First-principles data

G0W0 from r2SCAN (with r2SCAN's spin-orbit coupling added) predicts that triclinic RuSi₄P₄ in P1 has a calculated G₀W₀+SOC gap difference Eg(direct) − Eg(fundamental) of 0.44 eV.

r2SCAN predicts that the (0001) face of rhombohedral Sr₃ZnO₄ in R-3c has an E_surf of 0.73 J m⁻².

r2SCANh gives orthorhombic Ba₄Ti₃O₁₀ in Fmm2 a magnetic moment per atom of 0.00 μ_B/atom.

r2SCAN+U gives manganese metatitanate-II (remark: without scattering by spins) a BTE-calculated LTC along the a axis at 300 K using r2SCAN+U of 7.61 W/m·K, a r2SCAN+U phonon thermal conductivity in the b direction at 300 K from the Boltzmann transport equation of 7.61 W/m·K, a κph ∥ c (300 K, BTE, r2SCAN with Hubbard U) of 7.41 W/m·K, a maximum directional κL at 300 K from the r2SCAN+U phonon Boltzmann transport equation of 7.61 W/m·K and an average lattice thermal conductivity of the isotopically pure crystal at 300 K (BTE, r2SCAN+U) of 7.55 W/m·K.

r2SCAN gives the (0 0 1) face of orthorhombic GdRu₂Al₁₀ in Cmcm an E_surf of 1.40 J m⁻².

r2SCAN gives tetragonal Sc₃ZrO in P4/mmm a highest magnetic moment on any atom of 1.02 Bohr magnetons, a saturation magnetisation μ_0M_s of 0.00 T, an abs(P(EF)) of 0.00 % and an E(lowest non-FM order) − E(FM) of -35 meV per magnetic atom.

r2SCAN gives trigonal PbGeTeO₆ in P312 a volume per atom of 13.7 Å^3/atom.

G0W0 from r2SCAN (with r2SCAN's spin-orbit coupling added) predicts that orthorhombic germanous oxide in P2₁2₁2₁ has a minimum vertical band gap from one-shot GW with spin-orbit coupling of 1.85 eV and a calculated G₀W₀+SOC gap difference Eg(direct) − Eg(fundamental) of 0.02 eV.